Calculated properties

1. YH2(110) [Fm-3m] deposited on TiW(110) [Fd-3m] [bcc (110)]: r2SCAN+rVV10 work of separation 2.06 J/m², shortest distance across 2.06 Å, contact potential -2.90 eV
2. Nb3B4(001) [Immm] deposited on ZnSe(110) [F-43m]: r2SCAN+rVV10 (remark: this method failed a lab check: work of separation) work of separation 2.19 J/m²